| Formula | System | Method | Remark | Result |
|---|---|---|---|---|
| amorphous In-Zn oxide (In:Zn = 1:1) | Zn atom (neighbours O at 1.91, 1.93 and 2.00 Å; nearest metal Zn at 2.78 Å; 2.27 Å from the defect) at an O vacancy holding one H (charge 0; as H on metal; the missing O was bonded to 1 In and 2 Zn; nearest metals Zn at 1.6 Å, In at 2.1 Å, Zn at 2.3 Å, In at 2.9 Å and Zn at 3.4 Å) | r2SCAN meta-GGA | a learned potential made the glass; this form is never the stable one in HSE06 | net s spin on the atom (in its PAW sphere) 0.023 electrons; net p spin on the atom (in its PAW sphere) 0.036 electrons; net d spin on the atom (in its PAW sphere) 0.017 electrons |
| a-InGaZnO (In:Ga:Zn = 1:4:1) | O atom (neighbours Ga at 1.84 Å (which has 4 O), Ga at 1.85 Å (3 O), Zn at 1.97 Å (4 O); 3.22 Å from the defect) at an O vacancy holding one H (charge 0; as H on metal; the missing O was bonded to 2 Ga and 1 Zn; nearest metals Ga at 1.8 Å, Ga at 1.9 Å, Zn at 2.1 Å, Zn at 3.5 Å and In at 3.7 Å) | HSE06 on r2SCAN geometries | a learned potential made the glass; it may ionize in a larger cell; this form is never the stable one in HSE06 | net s spin on the atom (in its PAW sphere) 0.008 electrons; net p spin on the atom (in its PAW sphere) 0.058 electrons |
| a-InGaZnO (In:Ga:Zn = 1:3:2) | O atom (neighbours Ga at 1.86 Å (which has 3 O), In at 2.08 Å (4 O), In at 2.15 Å (5 O); 2.6 Å from the defect) at an O vacancy holding one H (charge 0; as H on metal; the missing O was bonded to 1 In and 2 Ga; nearest metals Ga at 1.7 Å, In at 2.2 Å, Ga at 2.8 Å, Ga at 2.8 Å and Ga at 3.3 Å) | r2SCAN meta-GGA | a learned potential made the glass; this form is never the stable one in HSE06 | net s spin on the atom (in its PAW sphere) 0.006 electrons; net p spin on the atom (in its PAW sphere) 0.064 electrons |
| low-density amorphous InGaZnO4 (5.53 g/cm³) | H atom (neighbours Zn at 1.64 Å (which has 2 O), In at 2.01 Å (4 O); nearest O at 2.74 and 2.80 Å) at an O vacancy holding one H (charge 0; as H on metal; the missing O was bonded to 1 In and 2 Zn; nearest metals Zn at 1.5 Å, Zn at 2.2 Å, In at 2.3 Å, Ga at 3.0 Å and Zn at 3.4 Å) | HSE06 on r2SCAN geometries | a learned potential made the glass; it may ionize in a larger cell; this form is never the stable one in HSE06 | net s spin on the atom (in its PAW sphere) 0.033 electrons |
| amorphous GaZnO_x (Ga/Zn = 1/2) | H atom (neighbours Ga at 1.67 Å (which has 4 O), Zn at 1.75 Å (3 O); nearest O at 2.75 and 2.92 Å) at an O vacancy holding one H (charge 0; as H on metal; the missing O was bonded to 2 Ga and 1 Zn; nearest metals Zn at 1.7 Å, Ga at 2.1 Å, Ga at 2.1 Å, Ga at 3.4 Å and Zn at 3.4 Å) | LAK on r2SCAN geometries | a learned potential made the glass; it may ionize in a larger cell; this form is never the stable one in HSE06 | net s spin on the atom (in its PAW sphere) 0.012 electrons |
| amorphous GaZnO_x (Ga/Zn = 2/1) | H atom (neighbours Ga at 1.69 Å (which has 2 O), Zn at 1.83 Å (4 O); nearest O at 2.58 and 2.77 Å) at an O vacancy holding one H (charge 0; as H on metal; the missing O was bonded to 2 Ga and 1 Zn; nearest metals Zn at 1.7 Å, Ga at 2.1 Å, Ga at 2.5 Å, Ga at 3.0 Å and Ga at 3.2 Å) | LAK on r2SCAN geometries | a learned potential made the glass; it may ionize in a larger cell; this form is never the stable one in HSE06 | net s spin on the atom (in its PAW sphere) 0.025 electrons |
| amorphous In-Ga-Zn oxide (In:Ga:Zn = 2:1:1) | In atom (neighbours O at 2.05, 2.09, 2.12, 2.19 and 2.34 Å; nearest metal Ga at 2.95 Å; 2.66 Å from the defect) at an O vacancy (charge +1; the missing O was bonded to 2 In, 1 Ga and 1 Zn; nearest metals Ga at 2.2 Å, Zn at 2.2 Å, In at 2.4 Å, In at 2.7 Å and In at 3.2 Å) | LAK on r2SCAN geometries | a learned potential made the glass; this form is never the stable one in HSE06 | net s spin on the atom (in its PAW sphere) 0.008 electrons; net p spin on the atom (in its PAW sphere) 0.005 electrons; net d spin on the atom (in its PAW sphere) 0.007 electrons |
| amorphous InGaO_x (In/Ga = 3/1) | In atom (neighbours O at 2.08, 2.09, 2.10, 2.14 and 2.20 Å; nearest metal In at 3.16 Å; 4.67 Å from the defect) at an O vacancy (charge +1; the missing O was bonded to 2 In and 1 Ga; nearest metals Ga at 1.7 Å, In at 2.3 Å, In at 2.4 Å, In at 3.1 Å and Ga at 3.5 Å) | LAK on r2SCAN geometries | a learned potential made the glass; this form is never the stable one in HSE06 | net s spin on the atom (in its PAW sphere) 0.002 electrons; net p spin on the atom (in its PAW sphere) 0.001 electrons; net d spin on the atom (in its PAW sphere) 0.001 electrons |
| a-InGaZnO (In:Ga:Zn = 1:3:6) | H atom (neighbours Zn at 1.62 Å (which has 3 O), Zn at 1.92 Å (4 O); nearest O at 2.50 and 2.64 Å) at an O vacancy with one H 2.4 Å away (charge 0; as H on metal; the missing O was bonded to 1 Ga and 2 Zn; the metals nearest to the vacant site are Zn at 1.6 Å, Ga at 1.8 Å, Ga at 2.7 Å, Zn at 2.9 Å and Zn at 3.4 Å) | LAK on r2SCAN geometries | a learned potential made the glass; this form is never the stable one in HSE06 | net s spin on the atom (in its PAW sphere) 0.009 electrons |
| amorphous InGaO_x (In/Ga = 1/1) | In atom (neighbours O at 2.07, 2.13, 2.21, 2.23, 2.27 and 2.30 Å; nearest metal Ga at 3.02 Å; 4.58 Å from the defect) at an O vacancy with one H 3.1 Å away (charge 0; as H on metal; the missing O was bonded to 1 In and 2 Ga; the metals nearest to the vacant site are Ga at 1.9 Å, Ga at 2.2 Å, In at 2.2 Å, Ga at 2.6 Å and Ga at 3.5 Å) | r2SCAN meta-GGA | a learned potential made the glass; it may ionize in a larger cell; this form is never the stable one in HSE06 | net s spin on the atom (in its PAW sphere) 0.004 electrons; net p spin on the atom (in its PAW sphere) 0.001 electrons; net d spin on the atom (in its PAW sphere) 0.000 electrons |
| a-InGaZnO (In:Ga:Zn = 5:1:6) | H atom (neighbours In at 1.88 Å (which has 4 O), In at 2.01 Å (5 O), In at 2.15 Å (5 O); nearest O at 2.45 and 2.54 Å) at an O vacancy with one H 3.5 Å away (charge 0; as H on metal; the missing O was bonded to 3 In; the metals nearest to the vacant site are In at 2.0 Å, In at 2.3 Å, In at 2.5 Å, In at 2.8 Å and Zn at 3.4 Å) | r2SCAN meta-GGA | a learned potential made the glass; it may ionize in a larger cell; this form is never the stable one in HSE06 | net s spin on the atom (in its PAW sphere) 0.006 electrons |
| amorphous In-Ga-Zn oxide (In:Ga:Zn = 3:1:1) | In atom (neighbours O at 2.11, 2.12, 2.15 and 2.16 Å; nearest metal Zn at 3.27 Å; 2.12 Å from the defect) with the most spin in its sphere at an O vacancy holding one H (charge 0; as H on metal; the missing O was bonded to 3 In; nearest metals In at 2.0 Å, In at 2.1 Å, In at 2.1 Å, Ga at 3.5 Å and In at 3.8 Å) | LAK on r2SCAN geometries | a learned potential made the glass; it may ionize in a larger cell; this form is never the stable one in HSE06 | net s spin on the atom (in its PAW sphere) 0.158 electrons; net p spin on the atom (in its PAW sphere) 0.078 electrons; net d spin on the atom (in its PAW sphere) 0.004 electrons |
| amorphous InGaO_x (In/Ga = 1/2) | H atom (neighbours Ga at 1.70 Å (which has 5 O), Ga at 1.76 Å (4 O); nearest O at 2.37 and 2.40 Å) at an O vacancy holding one H (charge 0; as H on metal; the missing O was bonded to 4 Ga; nearest metals Ga at 1.7 Å, Ga at 2.0 Å, Ga at 2.1 Å, Ga at 2.1 Å and Ga at 3.3 Å) | HSE06 on r2SCAN geometries | a learned potential made the glass; this form is never the stable one in HSE06 | net s spin on the atom (in its PAW sphere) 0.002 electrons |
| amorphous GaZnO_x (Ga/Zn = 5/1) | Ga atom (neighbours O at 1.86, 1.92, 1.92, 2.04 and 2.13 Å; nearest metal Ga at 3.01 Å; 4.83 Å from the defect) at an O vacancy with two H 2.3 and 2.4 Å away (charge +1; as H2; the missing O was bonded to 3 Ga; the metals nearest to the vacant site are Ga at 1.7 Å, Ga at 2.6 Å, Ga at 2.8 Å, Ga at 2.9 Å and Ga at 3.4 Å) | LAK on r2SCAN geometries | a learned potential made the glass; this form is never the stable one in HSE06 | net s spin on the atom (in its PAW sphere) 0.003 electrons; net p spin on the atom (in its PAW sphere) 0.002 electrons; net d spin on the atom (in its PAW sphere) 0.001 electrons |
| amorphous InZnO_x (In/Zn = 1/2) | Zn atom (neighbours O at 1.87 and 1.90 Å; nearest metal Zn at 2.64 Å; 2.28 Å from the defect) with the most spin in its sphere at an O vacancy holding one H (charge 0; as H on metal; the missing O was bonded to 1 In and 3 Zn; nearest metals Zn at 2.0 Å, Zn at 2.3 Å, Zn at 2.3 Å, In at 2.4 Å and Zn at 2.7 Å) | HSE06 on r2SCAN geometries | a learned potential made the glass; it may ionize in a larger cell; this form is never the stable one in HSE06 | net s spin on the atom (in its PAW sphere) 0.073 electrons; net p spin on the atom (in its PAW sphere) 0.058 electrons; net d spin on the atom (in its PAW sphere) 0.015 electrons |
| amorphous In-Ga oxide (In:Ga = 2:1) | O atom (neighbours Ga at 1.82 Å (which has 4 O), In at 2.09 Å (6 O), In at 2.16 Å (4 O); 3.12 Å from the defect) at an O vacancy (charge +1; the missing O was bonded to 2 In and 1 Ga; nearest metals In at 2.0 Å, Ga at 2.0 Å, In at 2.0 Å, In at 3.5 Å and In at 3.9 Å) | LAK on r2SCAN geometries | a learned potential made the glass; the structure isn't a minimum in HSE06; it may ionize in a larger cell; this form is never the stable one in HSE06 | net s spin on the atom (in its PAW sphere) 0.008 electrons; net p spin on the atom (in its PAW sphere) 0.045 electrons |
| amorphous In-Ga oxide (In:Ga = 1:5) | Ga atom (neighbours O at 1.84, 1.85 and 1.97 Å; nearest metal In at 2.99 Å; 2.13 Å from the defect) with the most spin in its sphere at an O vacancy with one H 3.1 Å away (charge 0; as a hydroxyl; the missing O was bonded to 1 In and 2 Ga; the metals nearest to the vacant site are Ga at 1.5 Å, Ga at 1.5 Å, Ga at 3.0 Å, In at 3.0 Å and In at 3.4 Å) | LAK on r2SCAN geometries | a learned potential made the glass; this form is never the stable one in HSE06 | net s spin on the atom (in its PAW sphere) 0.198 electrons; net p spin on the atom (in its PAW sphere) 0.143 electrons; net d spin on the atom (in its PAW sphere) -0.005 electrons |
| a-InGaZnO (In:Ga:Zn = 10:1:1) | In atom (neighbours O at 2.06, 2.07, 2.20 and 2.24 Å; nearest metal In at 2.98 Å; 1.99 Å from the defect) at an O vacancy holding one H (charge 0; as H on metal; the missing O was bonded to 4 In; nearest metals In at 1.9 Å, In at 2.0 Å, In at 2.5 Å, In at 2.9 Å and In at 4.1 Å) | HSE06 on r2SCAN geometries | a learned potential made the glass; it may ionize in a larger cell; this form is never the stable one in HSE06 | net s spin on the atom (in its PAW sphere) 0.062 electrons; net p spin on the atom (in its PAW sphere) 0.043 electrons; net d spin on the atom (in its PAW sphere) 0.009 electrons |
| a-InGaZnO (In:Ga:Zn = 2:1:2) | In atom (neighbours O at 2.09, 2.13, 2.14, 2.21, 2.22 and 2.51 Å; nearest metal Zn at 2.89 Å; 5.32 Å from the defect) at an O vacancy holding one H (charge 0; as H on metal; the missing O was bonded to 2 In and 1 Ga; nearest metals Ga at 1.6 Å, In at 1.7 Å, Ga at 3.3 Å, In at 3.4 Å and Zn at 3.5 Å) | LAK on r2SCAN geometries | a learned potential made the glass; it may ionize in a larger cell; this form is never the stable one in HSE06 | net s spin on the atom (in its PAW sphere) 0.003 electrons; net p spin on the atom (in its PAW sphere) 0.001 electrons; net d spin on the atom (in its PAW sphere) 0.000 electrons |
| a-InGaZnO (In:Ga:Zn = 1:1:4) | Zn atom (neighbours O at 1.91, 1.92, 2.06 and 2.06 Å; nearest metal Ga at 2.86 Å; 6.32 Å from the defect) at an O vacancy holding one H (charge 0; as H on metal; the missing O was bonded to 2 Ga and 2 Zn; nearest metals Ga at 1.8 Å, Zn at 1.8 Å, Zn at 2.5 Å, Ga at 2.6 Å and Zn at 3.3 Å) | HSE06 on r2SCAN geometries | a learned potential made the glass; it may ionize in a larger cell; this form is never the stable one in HSE06 | net s spin on the atom (in its PAW sphere) 0.003 electrons; net p spin on the atom (in its PAW sphere) 0.002 electrons; net d spin on the atom (in its PAW sphere) 0.000 electrons |
| a-InGaZnO (In:Ga:Zn = 4:1:1) | In atom (neighbours O at 2.12, 2.15, 2.17, 2.26 and 2.30 Å; nearest metal Ga at 3.23 Å; 1.9 Å from the defect) at an O vacancy with one H 2.0 Å away (charge 0; as H on metal; the missing O was bonded to 3 In and 1 Zn; the metals nearest to the vacant site are In at 1.9 Å, Ga at 1.9 Å, In at 2.5 Å, In at 3.0 Å and Zn at 3.0 Å) | LAK on r2SCAN geometries | a learned potential made the glass; the structure isn't a minimum in HSE06; it may ionize in a larger cell; this form is never the stable one in HSE06 | net s spin on the atom (in its PAW sphere) 0.041 electrons; net p spin on the atom (in its PAW sphere) 0.044 electrons; net d spin on the atom (in its PAW sphere) 0.010 electrons |
| a-InGaZnO (In:Ga:Zn = 1:1:2) | In atom (neighbours O at 2.05, 2.09, 2.13, 2.16 and 2.18 Å; nearest metal Zn at 2.94 Å; 4.96 Å from the defect) at an O vacancy with one H 3.4 Å away (charge 0; as H on metal; the missing O was bonded to 2 Ga and 1 Zn; the metals nearest to the vacant site are Ga at 1.3 Å, Ga at 2.0 Å, Zn at 2.6 Å, Zn at 3.1 Å and Zn at 3.4 Å) | r2SCAN meta-GGA | a learned potential made the glass; this form is never the stable one in HSE06 | net s spin on the atom (in its PAW sphere) 0.003 electrons; net p spin on the atom (in its PAW sphere) 0.002 electrons; net d spin on the atom (in its PAW sphere) 0.001 electrons |
| amorphous In2O3 | In atom (neighbours O at 2.05, 2.08, 2.12 and 2.33 Å; nearest metal In at 3.26 Å; 2.1 Å from the defect) with the most spin in its sphere at an O vacancy with one H 3.3 Å away (charge 0; as H on metal; the missing O was bonded to 3 In; the metals nearest to the vacant site are In at 1.6 Å, In at 2.1 Å, In at 2.4 Å, In at 3.1 Å and In at 3.8 Å) | r2SCAN meta-GGA | a learned potential made the glass; this form is never the stable one in HSE06 | net s spin on the atom (in its PAW sphere) 0.054 electrons; net p spin on the atom (in its PAW sphere) 0.057 electrons; net d spin on the atom (in its PAW sphere) 0.008 electrons |
| a-InGaZnO (In:Ga:Zn = 4:2:3) | In atom (neighbours O at 2.02, 2.15, 2.15, 2.23 and 2.37 Å; nearest metal Zn at 2.96 Å; 2.27 Å from the defect) at an O vacancy with one H 3.5 Å away (charge 0; as H on metal; the missing O was bonded to 1 In, 1 Ga and 2 Zn; the metals nearest to the vacant site are In at 1.7 Å, In at 2.2 Å, In at 2.3 Å, Zn at 2.9 Å and Ga at 3.4 Å) | LAK on r2SCAN geometries | a learned potential made the glass; this form is never the stable one in HSE06 | net s spin on the atom (in its PAW sphere) 0.017 electrons; net p spin on the atom (in its PAW sphere) 0.029 electrons; net d spin on the atom (in its PAW sphere) 0.010 electrons |